First-principles data

- zirconium diselenide (space group P-3m1, trigonal), -4.5% [11-20] uniaxial strain: PBE+D3(BJ) volume 23.5 Å³ per atom
- GaAlInP3 (space group P3m1), P3m1 order with 33% unlike pairs: DFT-PBEsol volume 21.9 Å³ per atom